First-principles data

rev-vdW-DF2 predicts that the TaN(10-11) surface reaction Ta(NH3)Br4* → Ta(NH2)Br4* + H* (ε phase, N-terminated slab) (remark: a reactant or product has no intact minimum) has a length of the breaking N-H bond in the transition state of 1.33 angstrom, a magnitude of the TS imaginary frequency with the slab atoms held fixed of 1303 1/cm, a net adsorbate charge at the transition state from Bader analysis of -0.66 e and a zero-point energy correction to the forward activation energy of -0.20 eV.

r2SCAN predicts that an Ru atom inserted into amorphous Al3O3N (in the -1 charge state, mean over the most stable site of each cell) (remark: this method missed its lab check; a learned potential made the glass) has a nearest-neighbour distance from Ru of 2.08 angstrom.

r2SCAN + Landauer transport gives the Σ59 (3 3 10)[1-10] symmetric tilt grain boundary in bcc W (remark: this method missed its lab check) a specific resistance of 1.49 fΩ m², a R̄ of 56.3 % and a ballistic Landauer conductance per unit area of 0.3775 ×10¹⁵ S/m².

HSE06 ΔSCF gives a Si atom (bonded to 3 Si at 2.35 to 2.40 Å; 0.0 Å from the defect's centre; 0.4 Å into the Si from the Si/SiO2 interface at the channel's upper face) at a Si dangling bond (backed by three Si) (charge -1; 0.4 Å into the Si from the Si/SiO2 interface at the channel's upper face) in a stack of La-doped HfO2/SiO2 dielectric stack on the (001) surface of silicon (remark: atoms' shifts narrowly missed their lab check; one small model of the interface; the frozen core made Si's shifts 12% too large in test molecules) a Si 2p BE shift vs. the same atom without the defect of -1.41 eV.

scalar-relativistic PBE0 gives an isolated pair of neutral Li and Mn atoms (lowest electronic state found, relative to the separate atoms) (remark: not checked against measurements) a pair potential V(r) at r = 1.3 Å of 5.912 eV, a pair potential V(r) at r = 1.4 Å of 4.378 eV, a pair potential V(r) at r = 1.5 Å of 3.271 eV, a pair potential V(r) at r = 1.6 Å of 2.433 eV, a pair potential V(r) at r = 1.8 Å of 1.276 eV and a pair potential V(r) at r = 2 Å of 0.592 eV.

binary-encounter-Bethe (BEB) theory on Hartree-Fock orbitals with an ωB97M-V threshold gives gaseous Nb(OMe)3 (name: trimethoxoniobium) (remark: not checked against measurements; Hartree-Fock's electronic state may differ from DFT's) a maximum of the total ionization cross section σ_ion(E) for electron collisions of 18.4 Å² and a position of the maximum in the electron ionisation cross-section of 80 eV.

transition-state theory on optB88-vdW//r2SCAN+rVV10 gives 3-hexyne adsorbed on amorphous SiO2 surface bearing 4.1 OH groups per nm² (1.45 nm² surface unit cell) (remark: not checked against measurements; one patch of a glass that a learned potential made; the slab has a lower form) an Arrhenius parameter Ea of molecular desorption at 250 °C of 0.89 eV, a 150 °C rate constant for desorption as the intact molecule, as log10(k/s⁻¹) of 5.7, a 250 °C rate constant for desorption as the intact molecule, as log10(k/s⁻¹) of 7.8, a 350 °C rate constant for desorption as the intact molecule, as log10(k/s⁻¹) of 9.2 and a 450 °C rate constant for desorption as the intact molecule, as log10(k/s⁻¹) of 10.1.

HSE06 gives interstitial H in a TaN(001)/m-HfO2(001)/TaN(001) stack (1.8 Å from the outermost electrode layer at interface 1, areal density 7.5×10¹³ cm⁻²) (remark: one site in one model; includes a wider rearrangement of the stack; only its sign was checked against measurements) a change in electron barrier height, ΔΦB,n (positive = higher EWF) of 0.03 eV.

transition-state theory on r2SCAN+rVV10 predicts that a single Mo adatom on one layer of pseudomorphic Zn on Cu(111) (remark: not checked against measurements; functionals disagree on its spin; the added element's arrangement is assumed; only a scale, as the barrier is under 3 kT) has a Γ_hop per path in the easiest direction at 100 °C of 1.8e+11 s⁻¹, a Γ_hop per path in the easiest direction at 250 °C of 3.7e+11 s⁻¹ and a Γ_hop per path in the easiest direction at 400 °C of 5.4e+11 s⁻¹.

RPBE//rev-vdW-DF2 gives the surface reaction CH3CH2OH_ads → CH3CH2O_ads + H_ads on Mo(110) with 10.7 × 10¹⁴ cm⁻² of preadsorbed F (1.12 nm² surface supercell) (remark: not checked against measurements; the layer has a lower arrangement that the search missed) a ΔEr (each adsorbed species calculated separately) of -0.83 eV.

transition-state theory on rev-vdW-DF2//r2SCAN+rVV10 predicts that the reaction O-H* + Hf(NEtMe)4 → O-Hf(NEtMe)3* + HNEtMe (Hf(NEtMe)4 = tetrakis(ethylmethylamido)hafnium) on amorphous Ta2O5 with 4.7 OH per nm² (1.27 nm² cell, gas at 10 Pa) (remark: this method missed its lab check on sticking probabilities; an upper limit; no saddle was found; one patch of a glass that a learned potential made; the slab has a lower form) has a log10 of the fraction of impinging molecules that react at 250 °C of 0.0.

RPBE gives Sn_Si in NiSi [Pnma] (remark: not checked against measurements) a formation energy relative to the most stable Sn site in the extreme Ni-rich limit, where a native defect has zero formation energy of 0.00 eV, a formation energy relative to the most stable Sn site in the extreme Si-rich limit, where a native defect has zero formation energy of 0.00 eV and a formation energy above that of the most favorable Sn site, for chemical potentials at the middle of their allowed range of 0.00 eV.

r2SCAN+rVV10//rev-vdW-DF2 gives adsorbed SiFN(CH3)2 on the Ru/Si-terminated (110) surface of CsCl-type RuSi (remark: the same calculation in rev-vdW-DF2 missed its lab check) an E_form relative to CH4, NH3, SiH4, HF and H2 gases of -1.08 eV.

ωB97M-V//r2SCAN+rVV10 gives tricarbonyl(2,3-dimethylbutadiene)ruthenium adsorbed on amorphous Si3N4 with 4.3 NH2 and 4.3 NH per nm² (1.16 nm² cell) (remark: not checked against measurements; one patch of a glass that a learned potential made; the slab has a lower form) an energy change on adsorption of the intact molecule (negative if bound) of -0.84 eV.

rev-vdW-DF2//r2SCAN+rVV10 predicts that the reaction MoO2Cl2 → MoO2Cl* + Cl* at a full inhibitor layer of butylphosphonic acid (bound by BuPO3H2 → PC4H10O3* + ½ H2; 5.7 per nm²), less one molecule per cell, on clean (0001) surface of ruthenium (1.57 nm² surface unit cell) (remark: not checked against measurements; the reference layer relaxed to a lower form) has a reaction energy before product desorption, relative to the separated reactants of -1.81 eV.

ωB97X-D3(BJ) gives the insertion channel of the gas-phase SiCl2 + ZrCl4 reaction leading to Zr(SiCl3)Cl3 a length of the reacting Zr–Cl bond in the first reactant of 2.31 angstrom, a Mayer bond order (MBO) of the reactive Zr–Cl bond in the first reactant of 1.12 and an atomic charge of Zr in the first reactant from Hirshfeld population analysis of 0.63 e.

ωB97M-V//ωB97X-D3(BJ) gives the gas-phase reaction Hf(CH3O)3Cp + SiF(OH)(OSiH3)2 → Hf(OSiF(OSiH3)2)(CH3O)3 + CpH (second reactant: a molecular model of a silanol beside a fluoride; surface modeled: silica) (remark: not checked against measurements) an activation enthalpy at 298 K relative to the separated reactants on the singlet surface of 16.9 kJ mol⁻¹.

r2SCAN+rVV10 gives the etch step *AlF + *F → AlF2(g) (the Al is an adatom, and takes F from the terrace) on RuAl(110) with 4.0 F per nm² on its terrace (1.00 nm² cell) (remark: r2SCAN+rVV10's magnetism here may be an artefact; the open-shell product is less sure) a zero-point contribution to ΔE_rxn to the separated products of -0.04 eV.

r2SCAN-D4/SMD//B3LYP-D4 predicts that H3PO4-induced splitting of Sn(OH)3-OSn(OH)3 (SnO2 model cluster) at its Sn–O bond under aqueous conditions (3 additional explicit waters, etchant concentration 1 mol/L, via initial coordination of the entering group to the metal) (remark: this method missed its lab check; rough, as its top isn't a saddle; the metal has fewer neighbors than in many solids, so may react far more easily than its film; the metal may hold too few waters; ωB97M-V's barriers on metals are below measured ones; forms with a further bridge, which can be much lower, were left out) has a ΔG‡(25 °C, largest rise from reactants or any earlier minimum) of 41.6 kJ mol⁻¹ and a log₁₀(k_TST/s⁻¹) per bond (25 °C, [etchant] = 1 M) of 5.5.

r2SCAN+rVV10 predicts that the reaction Si-O + HF → Si-F + H-O of one molecule with one Si-O bond in borosilicate glass with four B to 15 Si (modelled as Si30B8O72) (at one 1.62 Å bond picked for a low transition state, with the attacked Si bonded to 4 O, and the leaving O to 2 Si at an angle of 130° to the bond) (remark: this method missed its lab check on reaction energies; the glass is a bond-switching model; the attacked bond doesn't fully break) has a reaction Gibbs energy at 25 °C and 1 bar partial pressure of each gas of 0.64 eV, a reaction Gibbs energy at 400 °C and 1 bar partial pressure of each gas of 1.24 eV and a reaction Gibbs energy at 900 °C and 1 bar partial pressure of each gas of 2.01 eV.

CCSD(T)//ωB97X-D3(BJ) gives electron-impact dissociative attachment of SiH3(NSi2H6) gas forming SiH2(NSi2H6) and H⁻ (remark: not checked against measurements) a thermochemical threshold at 0 K of 3.16 eV.

r2SCAN+rVV10 gives ZrO2 with the monoclinic P21/c structure and 6.25% cationic substitution by Ce (εxx = εyy = +3% referred to the polar phase's (001) plane, this phase's own lowest-energy orientation, one SQS realization, Zr30Ce2O64) a Ce effective coordination number of 6.6, an average bond distance of Ce to its bonded neighbors of 2.258 angstrom, a Zr effective coordination number of 6.6, an average bond distance of Zr to its bonded neighbors of 2.149 angstrom, an O effective coordination number of 3.4 and an average bond distance of O to its bonded neighbors of 2.157 angstrom.

r2SCAN-D4//PBE0-D3(BJ) predicts that the gas-phase reaction Ir(Me-amd)(chd) + NH3 → Ir(NH2)(chd) + HMe-amd (Me-amd: N,N'-dimethylacetamidinato, chd: 1,3-cyclohexadiene) (remark: not checked against measurements) has an enthalpy of reaction at 298 K of 77.8 kJ mol⁻¹.

ωB97M-V/SMD//B3LYP-D4 gives H3O⁺-mediated Si–O bond hydrolysis in SiF3–OSi(OH)F2 (SiO2 cluster model) in aqueous solution (+3 explicit H2O, 1 M etchant, associative route, 2nd alternative to the lowest route found) (remark: this method missed its lab check; probably too high, as the hydronium must stay beside the bond) a ΔG‡(25 °C, largest rise from reactants or any earlier minimum) of 75.7 kJ mol⁻¹.

CCSD(T)//ωB97X-D3(BJ) predicts that the gas-phase dissociative ionization e⁻ + TiF3 → TiF2 + F⁺ + 2 e⁻ (remark: not checked against measurements) has a thermochemical threshold at 0 K of 23.80 eV.

HSE06 on r2SCAN geometries predicts that an In atom (bonded to 5 O; 3.27 Å from the defect) at an O vacancy holding one H (charge -1; as H on metal; the missing O was bonded to 4 In; nearest metals In at 1.9 Å, In at 2.2 Å, In at 2.3 Å, In at 2.7 Å and Zn at 2.9 Å) in amorphous In-Zn oxide (In:Zn = 1:2) (remark: such values missed their lab check, which had only other elements; a learned potential made the glass; it may ionize in a larger cell; metals trap two of the electrons, and in HSE06 such forms are almost never as stable as charge +1) has a ¹¹⁵In C_Q of -219 MHz.

harmonic transition-state theory on RPBE//rev-vdW-DF2 predicts that the formation of Cp_ads and H_ads from CpH_ads on the N/Ti-terminated TiN(100) slab has a log10 of the reverse rate constant in s⁻¹ at 300 °C, per site at unit coverages of 5.4 and a log10 of the fraction of gas-phase collisions with the surface that lead to reaction at 300 °C of -11.8.

HSE06 on r2SCAN+rVV10 geometries predicts that Y,Ce-codoped polar orthorhombic (Pca2_1) Hf0.5Zr0.5O2 with Y on 12.5% and Ce on 6.25% of the cation sites and compensating vacancies on 3.12% of the O sites (zero stress, single Hf13Zr13Y4Ce2O62 SQS, homogeneous polarization switching via Pbcm, O ions crossing the cation planes) (remark: not checked against measurements; the polar phase is strongly distorted; a more distorted form of the stress-free polar phase is lower) has a transition-state energy for polarization switching, relative to the initial polar state of 159.3 meV per formula unit.

PBEsol on r2SCAN+rVV10 geometries predicts that an M-phase (P21/c) ZrO2 (010) film with 6 layers of metal ions and vacuum on both sides (both in-plane lattice parameters strained by -3%, bare faces) (remark: not checked against measurements) has a surface energy per unit area (mean of both faces, relative to the equally strained crystal) of 1.33 J/m^2, a relative energy (unstrained monoclinic P21/c bulk taken as zero) of 391.6 meV per cation, an energy of the corresponding bulk at the same strain with respect to unstrained monoclinic (P21/c) bulk of 41.8 meV per cation and a magnitude of the vacuum potential step across the slab of 0.00 eV.

PBE0-D3(BJ) predicts that the gas-phase reaction ZnCl(StBu) → ZnCl(SH) + Me2C=CH2 (remark: not checked against measurements) has a one-step enthalpic barrier at 298 K of 206.8 kJ mol⁻¹ and a Δ‡S (one step, 298 K, 1 bar) of 26 J/(mol K).

r2SCAN ΔSCF on HSE06 geometries predicts that a C atom (bonded to 1 O at 1.46 Å and 3 Si at 1.90 to 1.92 Å; 0.7 Å into the 4H-SiC from the interface at the C face (000-1) of 4H-SiC) in a stack of SiO2 on the polar faces of 4H-SiC (model 2) (remark: atoms' shifts narrowly missed their lab check; one small model of the interface) has a C 1s core-level shift with respect to the mean binding energy in the 4H-SiC interior of 1.96 eV.

r2SCAN + T-matrix and Boltzmann transport gives Te_Si in diamond cubic Si [Fd-3m] (charge state +1, 1 unpaired electron, free-carrier scattering neglected, defect concentration 1 × 10²⁰ cm⁻³) (remark: this method missed its lab check on dopants that give free carriers; leaves out scattering by the defect's spin or reorientation; sensitive to a small gap between the defect's levels) a phonon thermal conductivity at 200 K of 82.7 W m-1 K-1, a phonon thermal conductivity at 400 K of 49.7 W m-1 K-1 and a phonon thermal conductivity at 600 K of 36.5 W m-1 K-1.